Calculated properties

## one boron atom introduced into the amorphous Ti37Al27C36 structure, cell-averaged, highest barrier point of the easiest cell-spanning diffusion path
r2SCAN results
remark: a learned potential made the glass
distance from B to the nearest host atom: 2.07 Å
number of nearest neighbors of B: 4.3